We ran DD-r2SCAN on a Sc dopant on a Hf site in o-HfO2 (space group Pca21) (net magnetization 2 μB (q = +1), 1 μB (q = 0)) (remark: the same atoms are lower as another defect; such values missed their lab check) and found that its effective vibrational energy ħΩ of the charge +1 state along the +1/0 configuration coordinate is 27 meV, its energy released on relaxing charge state 0 from the equilibrium geometry of charge state +1 to its own is 1.34 eV, its S_HR in charge state 0, from the geometry of charge state +1 is 39, its effective vibrational energy ħΩ of the charge 0 state along the +1/0 configuration coordinate is 29 meV and its PL band width W(0 K) for electron capture by the +1 state is 0.53 eV.